Simulation summary

| compound | symmetry | case | functional | remark | result |
|---|---|---|---|---|---|
| SnPdSc | P-62c | at the r2SCAN equilibrium geometry | r2SCAN+SOC + Boltzmann transport with a constant relaxation time | the same calculation in r2SCAN missed its lab check on Hall coefficients for a constant mean free path; a component's sign depends on the scattering that is assumed; so anisotropic that a polycrystal's value can lie far from the mean | ordinary Hall coefficient R<sub>0</sub> at 295 K in a weak field parallel to a (negative for electron-like carriers) -2.89 ×10⁻¹⁰ m³/C; ordinary Hall resistivity per unit field ρ<sub>H</sub>/B at 295 K for weak B along c (negative for electron-like conduction) 6.92 ×10⁻¹⁰ m³/C; direction-averaged initial slope dρ_H/dB of the ordinary Hall resistivity at 295 K (negative if electron-like) 0.378 ×10⁻¹⁰ m³/C |
| am-Ga<sub>2</sub>O<sub>3</sub> | - | Ga atom (neighbours O at 1.88, 1.90, 1.92 and 2.29 Å; nearest metal Ga at 2.63 Å; 2.8 Å from the defect) with the most spin in its sphere at an O vacancy holding one H (charge 0; as H on metal; the missing O was bonded to 3 Ga; nearest metals Ga at 1.7 Å, Ga at 1.9 Å, Ga at 2.1 Å, Ga at 2.8 Å and Ga at 3.1 Å) | LAK on r2SCAN geometries | a learned potential made the glass; this form is never the stable one in HSE06 | s-channel spin population in the atom's projector augmented-wave sphere 0.125 electrons; p-electron spin moment of the atom within its PAW sphere 0.078 electrons; n<sub>d</sub>↑ − n<sub>d</sub>↓ in the atom's PAW sphere 0.011 electrons |